Computed values

Compound & Space group & System & Method & E_m(V_C) along the lowest-barrier path [eV] \\
\hline
TiV2C2 & Immm & ion: C, by: vacancy, directions: 1 & r2SCAN (on a learned potential's structures, which DFT didn't relax again where its forces were small, with any size correction from that potential's own relaxations) & 3.33 \\